PBEsol on HSE06 geometries predicts that an Os dopant on an Al site in alpha-Al2O3 (charge -2, spin 1/2, about C1 symmetry, nucleus: O with 3 Al at 1.74 to 1.89 Å and 1 Os at 2.39 Å, 2.39 Å from the atom with the most spin) (remark: this charge is never the stable one) has an isotropic hyperfine parameter a for ¹⁷O of -152 MHz, an axial component of the ¹⁷O hyperfine tensor, (A∥ − A_iso)/2 of -20.0 MHz, a ¹⁷O CQ of 1.55 MHz and an atomic spin population (Voronoi partitioning) of 0.144 electrons.
r²SCAN on HSE06 geometries gives a N dopant on an O site next to a La dopant on a Zr site in ordered Hf0.5Zr0.5O2 [Pc] (polar orthorhombic phase, Hf and Zr in alternate (001) planes, charge +1, spin 1/2, on the O site with 2 Hf and 2 Zr at a mean 2.19 Å, about C1 symmetry, nucleus: O with 2 Hf at 2.15 to 2.36 Å and 2 Zr at 2.20 to 2.36 Å, 2.54 Å from the atom with the most spin) (remark: in a test radical the isotropic part was over 25% off the all-electron value) an isotropic hyperfine parameter a for ¹⁷O of -19.2 MHz and an axial component of the ¹⁷O hyperfine tensor, (A∥ − A_iso)/2 of -8.04 MHz.